Calculated properties

| crystal | case | functional | Si-Si distance at the transition state (a bond that the reaction forms, shorter of two) [Å] | Si-Si distance at the transition state (a bond that the reaction forms, longer of two) [Å] | TS bond length of the Si–Si bond that is cleaved [Å] | lower bound on the imaginary frequency of the transition state [cm-1] |
|---|---|---|---|---|---|---|
| hydrogen-passivated (2×1) reconstruction of the silicon (001) surface, outside the reaction site | reaction Si2H6(g) → SiH3* + SiH3* (dissociative adsorption) at the two atoms of one dimer (bare Si and bare Si), 2.36 nm² simulation cell | r2SCAN+rVV10 | 2.54 | 2.94 | 2.41 | 192 |